First-principles data

Task: estimate the DFT (PBE) result for Sr2TiNbO6 (P4/mmm) ((001) biaxial strain, ε = -3%).
Answer: computed bandgap 0.00 eV

Task: estimate the DFT (PBE) result for ordered Zr0.25Ti0.75Si0.5Ge0.5 (Pmm2).
Answer: enthalpy of formation -0.49 eV atom⁻¹